An O atom (neighbours Ga at 1.79 Å (which has 4 O), Ga at 1.88 Å (4 O), Zn at 1.94 Å (4 O)) in non-crystalline Ga-Zn oxide of metal composition Ga:Zn = 2:1 (pristine structure from quench run 8, 1 eV line broadening, absolute energy scale set by the measured peak of ZnO) was studied in r2SCAN with a full core hole (remark: not checked against measurements; a learned potential made the glass), where its peak cross-section of the O K-edge absorption (1st of 2 peaks) equals 1.43 Mb and its peak cross-section of the O K-edge absorption (2nd of 2 peaks) equals 0.40 Mb.
An O atom (neighbours Ga at 1.80 Å (which has 4 O), Ga at 1.81 Å (4 O), Ga at 2.03 Å (6 O)) in amorphous In-Ga-Zn-O (In:Ga:Zn = 1:4:1) (pristine structure from quench run 6, 1 eV line broadening, absolute energy scale set by the measured peak of ZnO) was studied in r2SCAN with half a core hole (remark: not checked against measurements; a learned potential made the glass), where its peak cross-section of the O K-edge absorption (1st of 3 peaks) equals 1.20 Mb, its peak cross-section of the O K-edge absorption (2nd of 3 peaks) equals 1.00 Mb and its peak cross-section of the O K-edge absorption (3rd of 3 peaks) equals 0.44 Mb.
An O atom (neighbours Zn at 1.84 Å (which has 3 O), Ga at 1.86 Å (4 O), Zn at 2.00 Å (4 O)) in a-InGaZnO4 at a low density of 4.75 g/cm³ (pristine structure from quench run 8, 1 eV line broadening, absolute energy scale set by the measured peak of ZnO) was studied in r2SCAN with a full core hole (remark: not checked against measurements; a learned potential made the glass), where its peak cross-section of the O K-edge absorption (1st of 4 peaks) equals 1.00 Mb, its peak cross-section of the O K-edge absorption (2nd of 4 peaks) equals 0.80 Mb, its peak cross-section of the O K-edge absorption (3rd of 4 peaks) equals 0.39 Mb and its peak cross-section of the O K-edge absorption (4th of 4 peaks) equals 0.40 Mb.
An O atom (neighbours Ga at 1.80 Å (which has 5 O), Ga at 1.89 Å (6 O), In at 2.14 Å (6 O)) in non-crystalline In-Ga oxide of metal composition In:Ga = 1:2 (pristine structure from quench run 2, 1 eV line broadening, absolute energy scale set by the measured peak of ZnO) was studied in r2SCAN with half a core hole (remark: not checked against measurements; a learned potential made the glass), where its peak cross-section of the O K-edge absorption (1st of 2 peaks) equals 1.04 Mb and its peak cross-section of the O K-edge absorption (2nd of 2 peaks) equals 0.90 Mb.
Within LAK with a full core hole on r2SCAN geometries, an O atom (of a hydroxyl; neighbours Zn at 1.99 Å (which has 4 O), Zn at 2.09 Å (4 O), Zn at 2.10 Å (4 O); H at 0.968 Å; 0.97 Å from the defect) at interstitial H (charge +1; as a hydroxyl; nearest metals Zn at 2.4 Å, Zn at 2.6 Å, Zn at 2.6 Å, Zn at 3.0 Å and Ga at 3.0 Å) in non-crystalline Ga-Zn oxide of metal composition Ga:Zn = 1:5 (broadening of 1 eV, energy axis shifted so the ZnO peak matches experiment) (remark: not checked against measurements; a learned potential made the glass) is found to have a peak cross-section of the O K-edge absorption (the only peak) of 1.23 Mb.
The mean spectrum of 8 random O atoms in non-crystalline In-Ga oxide of metal composition In:Ga = 1:5 (pristine structure from quench run 5, 1 eV line broadening, absolute energy scale set by the measured peak of ZnO) was studied in LAK with a full core hole on r2SCAN geometries (remark: not checked against measurements; a learned potential made the glass), where its peak cross-section of the O K-edge absorption (1st of 2 peaks) equals 1.12 Mb and its peak cross-section of the O K-edge absorption (2nd of 2 peaks) equals 0.81 Mb.
An O atom (neighbours Ga at 1.79 Å (which has 4 O), Ga at 1.88 Å (4 O), Ga at 1.91 Å (5 O)) in non-crystalline Ga-Zn oxide of metal composition Ga:Zn = 5:1 (pristine structure from quench run 2, 1 eV line broadening, absolute energy scale set by the measured peak of ZnO) was studied in LAK with a full core hole on r2SCAN geometries (remark: not checked against measurements; a learned potential made the glass), where its peak cross-section of the O K-edge absorption (the only peak) equals 1.45 Mb.
An O atom (neighbours Zn at 1.90 Å (which has 4 O), In at 2.05 Å (5 O), In at 2.13 Å (5 O), Zn at 2.46 Å (5 O)) in amorphous In-Zn oxide (In:Zn = 2:1) (defect-free, quenched sample 8, 1 eV broadening, energy scale calibrated to ZnO's measured peak) was studied in r2SCAN with half a core hole (remark: not checked against measurements; a learned potential made the glass), where its peak cross-section of the O K-edge absorption (1st of 2 peaks) equals 0.91 Mb and its peak cross-section of the O K-edge absorption (2nd of 2 peaks) equals 0.95 Mb.
An O atom (neighbours Ga at 1.86 Å (which has 4 O), Zn at 2.10 Å (5 O), In at 2.13 Å (6 O), In at 2.44 Å (5 O)) in amorphous In-Ga-Zn oxide (In:Ga:Zn = 3:2:1) (defect-free, quenched sample 2, 1 eV broadening, energy scale calibrated to ZnO's measured peak) was studied in r2SCAN with half a core hole (remark: not checked against measurements; a learned potential made the glass), where its peak cross-section of the O K-edge absorption (1st of 3 peaks) equals 1.08 Mb, its peak cross-section of the O K-edge absorption (2nd of 3 peaks) equals 0.87 Mb and its peak cross-section of the O K-edge absorption (3rd of 3 peaks) equals 1.10 Mb.
Within r2SCAN with a full core hole, an O atom (of a hydroxyl; neighbours Ga at 1.88 Å (which has 4 O), In at 2.11 Å (4 O); H at 1.005 Å; 1.0 Å from the defect) at interstitial H (charge +1; as a hydroxyl; nearest metals Ga at 2.4 Å, Ga at 2.5 Å, In at 2.6 Å, Ga at 2.7 Å and In at 3.0 Å) in amorphous In-Ga-Zn oxide (In:Ga:Zn = 1:2:1) (1 eV broadening, energy scale calibrated to ZnO's measured peak) (remark: not checked against measurements; a learned potential made the glass) is found to have a peak cross-section of the O K-edge absorption (1st of 2 peaks) of 1.02 Mb and a peak cross-section of the O K-edge absorption (2nd of 2 peaks) of 1.46 Mb.
An O atom (neighbours Zn at 1.97 Å (which has 4 O), Zn at 2.02 Å (4 O), Zn at 2.04 Å (4 O), In at 2.22 Å (6 O)) in non-crystalline In-Zn oxide of metal composition In:Zn = 1:3 (pristine structure from quench run 5, 1 eV line broadening, absolute energy scale set by the measured peak of ZnO) was studied in r2SCAN with a full core hole (remark: not checked against measurements; a learned potential made the glass), where its peak cross-section of the O K-edge absorption (1st of 2 peaks) equals 1.17 Mb and its peak cross-section of the O K-edge absorption (2nd of 2 peaks) equals 0.43 Mb.
Within r2SCAN with a full core hole, an O atom (neighbours In at 2.12 Å (which has 6 O), In at 2.18 Å (6 O), Zn at 2.20 Å (5 O), In at 2.28 Å (5 O)) in non-crystalline In-Zn oxide of metal composition In:Zn = 1:2 (pristine structure from quench run 6, 1 eV line broadening, absolute energy scale set by the measured peak of ZnO) (remark: not checked against measurements; a learned potential made the glass) is found to have a peak cross-section of the O K-edge absorption (1st of 4 peaks) of 1.02 Mb, a peak cross-section of the O K-edge absorption (2nd of 4 peaks) of 0.65 Mb, a peak cross-section of the O K-edge absorption (3rd of 4 peaks) of 0.76 Mb and a peak cross-section of the O K-edge absorption (4th of 4 peaks) of 0.41 Mb.